First-principles data

Compound & Symmetry & Method & Result \\
\hline
La$_{8}$Ir$_{5}$Pt & No. 82 & r2SCAN & mean Bader effective charge Q$_{B}$ of La 1.36 e; mean Bader effective charge Q$_{B}$ of Ir -1.84 e; mean Bader effective charge Q$_{B}$ of Pt -1.65 e \\
Ba$_{5}$PtAg$_{2}$O & No. 36 & r2SCAN & mean Bader effective charge Q$_{B}$ of Ba 1.17 e; mean Bader effective charge Q$_{B}$ of Pt -1.70 e; mean Bader effective charge Q$_{B}$ of Ag -1.34 e; mean Bader effective charge Q$_{B}$ of O -1.46 e \\
Rb(NH$_{3}$)$_{2}$Br & No. 15 & r2SCAN+rVV10 & mean Bader effective charge Q$_{B}$ of Rb 0.86 e; mean Bader effective charge Q$_{B}$ of N -1.18 e; mean Bader effective charge Q$_{B}$ of H 0.38 e; mean Bader effective charge Q$_{B}$ of Br -0.78 e \\
CeRhGe$_{3}$ & No. 107 & r2SCAN & mean Bader effective charge Q$_{B}$ of Ce 1.55 e; mean Bader effective charge Q$_{B}$ of Rh -0.93 e; mean Bader effective charge Q$_{B}$ of Ge -0.21 e \\
HfNi$_{3}$Zn$_{9}$ & No. 12 & r2SCAN & mean Bader effective charge Q$_{B}$ of Hf 1.60 e; mean Bader effective charge Q$_{B}$ of Ni -0.45 e; mean Bader effective charge Q$_{B}$ of Zn -0.03 e \\
Cs$_{4}$KH$_{3}$F$_{2}$ & No. 71 & r2SCAN+rVV10 & mean Bader effective charge Q$_{B}$ of Cs 0.79 e; mean Bader effective charge Q$_{B}$ of K 0.86 e; mean Bader effective charge Q$_{B}$ of H -0.75 e; mean Bader effective charge Q$_{B}$ of F -0.89 e \\
BaRuGe3 & I4mm & r2SCAN & mean Bader effective charge Q$_{B}$ of Ba 1.22 e; mean Bader effective charge Q$_{B}$ of Ru -0.62 e; mean Bader effective charge Q$_{B}$ of Ge -0.20 e \\
CuAu$_{3}$Te$_{2}$ & No. 166 & r2SCAN+rVV10 & mean Bader effective charge Q$_{B}$ of Cu 0.35 e; mean Bader effective charge Q$_{B}$ of Au -0.25 e; mean Bader effective charge Q$_{B}$ of Te 0.21 e \\
Ta$_{2}$RhB$_{2}$ & No. 127 & r2SCAN & mean Bader effective charge Q$_{B}$ of Ta 1.46 e; mean Bader effective charge Q$_{B}$ of Rh -0.88 e; mean Bader effective charge Q$_{B}$ of B -1.02 e \\
Na$_{3}$PuCl$_{8}$ & No. 3 & r2SCAN+U & mean Bader effective charge Q$_{B}$ of Na 0.89 e; mean Bader effective charge Q$_{B}$ of Pu 2.30 e; mean Bader effective charge Q$_{B}$ of Cl -0.62 e \\
K$_{2}$BaZn$_{3}$F$_{12}$ & No. 166 & r2SCAN & mean Bader effective charge Q$_{B}$ of K 0.93 e; mean Bader effective charge Q$_{B}$ of Ba 1.74 e; mean Bader effective charge Q$_{B}$ of Zn 1.67 e; mean Bader effective charge Q$_{B}$ of F -0.72 e \\
SrAu11Ge & C2/m & r2SCAN & mean Bader effective charge Q$_{B}$ of Sr 1.52 e; mean Bader effective charge Q$_{B}$ of Au -0.19 e; mean Bader effective charge Q$_{B}$ of Ge 0.55 e \\